Calculated properties

Sr3CaSe4 in #221, +3.38% shear, axes [110] and [001] by LDA → E_strain 2.376 meV atom⁻¹, shear stress 0.804 GPa
Fe3Al2 in #43, (010) biaxial strain, ε = -2.4% by PBEsol (remark: doubtful) → E_strain 13.82 meV atom⁻¹
Ta3Mo5 in #44, +2% biaxial strain parallel to (100), zero out-of-plane strain by PBEsol (remark: doubtful: two programs disagree under PBEsol) → E_strain 22.82 meV atom⁻¹
thiourea (CH4N2S) in #62, +2.4% uniaxial deformation along [001], cell otherwise fixed by r2SCAN+D3(BJ) → E_strain 0.448 meV atom⁻¹, uniaxial tensile stress (negative in compression) 0.601 GPa
Pb3Si3N8 in P-6, +1.6% biaxial strain in the (0001) plane, other dimensions held by MS1 → E_strain 4.355 meV atom⁻¹, mean in-plane stress σ∥ (positive = tensile) 3.706 GPa
chalcopyrite CdSnP2, +5.4% shear, axes [110] and [001] by PET-OMat-S (machine-learned potential) → E_strain 9.805 meV atom⁻¹, shear stress 2.213 GPa
RuO4 in #15, +2% biaxial strain parallel to (001), zero out-of-plane strain by rev-vdW-DF2 → E_strain 0.105 meV atom⁻¹, mean in-plane stress σ∥ (positive = tensile) 0.477 GPa
Co4Pd in #139, (100) biaxial strain, ε = +0.75% by MEAM (force field) → E_strain 1.582 meV atom⁻¹, mean in-plane stress σ∥ (positive = tensile) 2.831 GPa
Hf6NO in P-3, +2% biaxial strain in the (0001) plane by PET-MAD-S 1.6 (machine-learned potential) → E_strain 12.38 meV atom⁻¹, mean in-plane stress σ∥ (positive = tensile) 5.611 GPa
In2Al3PAs4 in #44, (001) biaxial strain, ε = +1% by PBEsol → E_strain 1.404 meV atom⁻¹, mean in-plane stress σ∥ (positive = tensile) 0.926 GPa
C3Si in #51, (001) biaxial strain, ε = +4.5% by LDA → E_strain 58.24 meV atom⁻¹, mean in-plane stress σ∥ (positive = tensile) 24.34 GPa
γ-SeO2 in Pmc21, -2% biaxial strain in the (001) plane by PET-OMat-S+D3(BJ) (machine-learned potential) → E_strain 2.845 meV atom⁻¹, mean in-plane stress σ∥ (positive = tensile) -1.637 GPa
ScCuPb in #189, (10-10) biaxial strain, ε = +1.6% by PET-MAD-S 1.6 (machine-learned potential) → E_strain 4.431 meV atom⁻¹, mean in-plane stress σ∥ (positive = tensile) 2.258 GPa
Co6PtNi in #12, uniaxial strain ε = -2.4% along [100] by PET-OMat-S (machine-learned potential) → E_strain 4.148 meV atom⁻¹, uniaxial tensile stress (negative in compression) -4.770 GPa
NaLaNiCuAs2 in #187, +1.6% biaxial strain parallel to (0001), zero out-of-plane strain by PET-OMat-S (machine-learned potential) → E_strain 6.058 meV atom⁻¹, mean in-plane stress σ∥ (positive = tensile) 2.821 GPa
Fe3As2O8 in #2, (001) biaxial strain, ε = +1% by PET-OMat-S (machine-learned potential) → E_strain 0.790 meV atom⁻¹, mean in-plane stress σ∥ (positive = tensile) 0.967 GPa
PbGeSeO6 in #149, uniaxial strain ε = -1.5% along [0001] by r2SCAN → E_strain 1.305 meV atom⁻¹, uniaxial tensile stress (negative in compression) -1.923 GPa
C16H10HgN4S4 in #5, (001) biaxial strain, ε = -1.6% by r2SCAN+D3(BJ) → E_strain 0.514 meV atom⁻¹, mean in-plane stress σ∥ (positive = tensile) -0.447 GPa
LaY3Ag2 in #123, uniaxial strain ε = +2.4% along [110] by SevenNet-l3i5 (machine-learned potential) → E_strain 2.251 meV atom⁻¹, uniaxial tensile stress (negative in compression) 1.073 GPa
Ti6NiAl in #200, (001) biaxial strain, ε = -1% by MEAM (force field) → E_strain 3.062 meV atom⁻¹, mean in-plane stress σ∥ (positive = tensile) -3.076 GPa
Cs3Cl2Br in #187, uniaxial strain ε = +0.8% along [0001] by PBEsol → E_strain 0.156 meV atom⁻¹, uniaxial tensile stress (negative in compression) 0.169 GPa
hexagonal ZnTe in #186, +3% biaxial strain parallel to (11-20), zero out-of-plane strain by CHGNet 0.3.0 (machine-learned potential) → E_strain 14.40 meV atom⁻¹, mean in-plane stress σ∥ (positive = tensile) 2.542 GPa
In3AlNAs3 in #156, (0001) biaxial strain, ε = +1.2% by HSE06 → E_strain 3.081 meV atom⁻¹, mean in-plane stress σ∥ (positive = tensile) 1.736 GPa
Ge5Se7 in #12, uniaxial strain ε = +2% along [100] by SevenNet-0 (machine-learned potential) → E_strain 0.877 meV atom⁻¹, uniaxial tensile stress (negative in compression) 0.545 GPa
Cu4Cd2Ge2SeSTe6 in #8, (001) biaxial strain, ε = -1.5% by N12 → E_strain 3.820 meV atom⁻¹, mean in-plane stress σ∥ (positive = tensile) -1.416 GPa
NbGe in #71, uniaxial strain ε = +1.5% along [100] by PET-MAD-S 1.6 (machine-learned potential) → E_strain 1.051 meV atom⁻¹, uniaxial tensile stress (negative in compression) 1.276 GPa
NbAu2 in P6/mmm, +3% biaxial strain in the (0001) plane by PBEsol → E_strain 39.52 meV atom⁻¹, mean in-plane stress σ∥ (positive = tensile) 11.96 GPa
ScHfTaO6 in P-31c, -2.25% biaxial strain in the (0001) plane, other dimensions held by PET-OMat-S (machine-learned potential) → E_strain 19.77 meV atom⁻¹, mean in-plane stress σ∥ (positive = tensile) -11.94 GPa
ZnHg4Se2Te3 in #119, +1% biaxial strain parallel to (001), zero out-of-plane strain by Stillinger-Weber (force field) → E_strain 1.955 meV atom⁻¹, mean in-plane stress σ∥ (positive = tensile) 1.017 GPa
Sr2PtAl in #160, (0001) biaxial strain, ε = +2.4% by mBEEF (remark: doubtful) → E_strain 8.229 meV atom⁻¹
Sc3IrO6 in #148, (0001) biaxial strain, ε = -0.5% by SevenNet-l3i5 (machine-learned potential) → E_strain 0.368 meV atom⁻¹, mean in-plane stress σ∥ (positive = tensile) -0.982 GPa
Ag4Tl4S6TeSe in #1, uniaxial strain ε = +2.4% along [001] by SevenNet-0 (machine-learned potential) → E_strain 0.824 meV atom⁻¹, uniaxial tensile stress (negative in compression) 0.376 GPa